Calculations on Ir_Pd in PdTe2 (palladium ditelluride) in P-3m1 (1 in every 9 substituted) with DFT-r2SCAN yield a density of states within about 0.4 eV of the Fermi level of 0.415 states/eV per atom.
Calculations on a thin (110)-oriented layer of W5As4 (about 14 Å thick, with bismuth in place of the outermost arsenic) with rVV10 yield a density of states within about 0.2 eV of the Fermi level of 0.572 states/eV per atom.
With mBEEF, we obtain for Zn substituting for Al (next to 1 As and 3 P) in Al6P5As in C222 (1 in 24) a calculated widest gap near the Fermi level of 1.963 eV and a calculated gap between filled and empty levels of 0.000 eV.
Calculations on PtCu3(11-20) in R-3m (thickness t = 6.6 Å) with MEAM (force field) yield a surface energy of 1.6 J/m2.
Calculations on CsTlCu2Ti2Se6 in Pm with BEEF-vdW yield an onset of strong absorption (10 per μm) of 1.141 eV, a reflectance at 589 nm of 37.04 %, a refractive index at 589 nm of 3.058, an extinction coefficient at 589 nm of 1.721, a refractive index at 193 nm of 1.528 and an extinction coefficient at 193 nm of 1.433.
Calculations on the (11-20) surface of TiTaZnC in R3m (6.1 Å film) with DFT-PBEsol yield a work function of 3.3 eV.
With DFT-HSE06, we obtain for Li_Mg in MgPt6Pd in Fm-3m (1 in every 4 substituted) a density of states within about 0.4 eV of the Fermi level of 0.738 states/eV per atom.
With DFT-r2SCAN, we obtain for V2RhPd2(110) in I4/mmm (thickness t = 7.6 Å) a surface energy of 2.4 J/m2.
With DFT-r2SCAN, we obtain for Pb_In in In6Ga2PtO8 in Fm-3m (1 in every 12 substituted) (remark: doubtful: the moment doesn't fit the electron count, so bands are partly filled on this k-mesh) a net spin moment of the cell of 0.556 μB and a largest spin moment on one atom of 0.066 μB.
With LDA+U, we obtain for P substituting for Se in NpOSe in P4/nmm (1 in 8) (remark: doubtful) a density of states within about 0.4 eV of the Fermi level of 0.448 states/eV per atom and a spin polarisation near the Fermi level of 31.27 %.
Calculations on Pb_Cd (site 1 of 3) in Cd4S3Se in Pmn21 (1 in every 16 substituted) with DFT-PBEsol yield a calculated widest gap near the Fermi level of 0.864 eV and a calculated gap between filled and empty levels of 0.864 eV.
Calculations on BaAu in Pnma with optB88-vdW yield a density of states within about 0.2 eV of the Fermi level of 0.613 states/eV per atom.